Computed values

Calculations on LiInO2 (R-3m) with GGA-PBEsol yield an average electron effective mass of 0.33 m₀.
Calculations on Ca2PdSe (R-3m) with WC yield an average electron effective mass of 0.11 m₀.
With r2SCAN+D3(BJ)-ATM, we obtain for TiS2Br2 (C2/m) (remark: doubtful) an average electron effective mass of 2.65 m₀.
With r²SCAN, we obtain for cubic H₆IrLiSr (F4̄3m, No. 216) an average electron effective mass of 0.52 m₀.
Calculations on orthorhombic AgAuBaS₂ (Cmme, No. 67) with optPBE-vdW yield an average electron effective mass of 0.44 m₀.
Calculations on hexagonal CsScTe₂ (P6₃/mmc, No. 194) with LDA yield an average electron effective mass of 0.49 m₀.
Calculations on LiCaCl3 (R3c) with rev-vdW-DF2 yield an average electron effective mass of 0.44 m₀.
Calculations on tetragonal CsRbTe (P4₂/mmc, No. 131) with GGA-PBEsol yield an average electron effective mass of 0.31 m₀.
Calculations on AcLaTl2Se3S (Pm) with r²SCAN yield an average electron effective mass of 1.24 m₀.
With r²SCAN, we obtain for Hg2SiGeSe2 (Pc) (remark: doubtful: it relaxed to a cell whose proportions differ from the given one's by over 8%) an average electron effective mass of 0.28 m₀.
Calculations on rhombohedral Al₃Ga₂P₂Sb₃ (R3m, No. 160) with mTASK yield an average electron effective mass of 0.30 m₀.
Calculations on Sc6AlN7 (R-3) with r²SCAN yield an average electron effective mass of 0.28 m₀.
Calculations on Rb2CuAuC4 (Pmmm) with AM05 yield an average electron effective mass of 0.40 m₀.
Calculations on hexagonal LiNaO₂ (P6₃/mmc, No. 194) with r²SCAN yield an average electron effective mass of 0.59 m₀.
With r²SCAN, we obtain for rhombohedral Cd₅PbS₆ (R3, No. 146) an average electron effective mass of 0.27 m₀.
Calculations on orthorhombic AsBiSr₂Zn (Cmc2₁, No. 36) with r²SCAN yield an average electron effective mass of 0.54 m₀.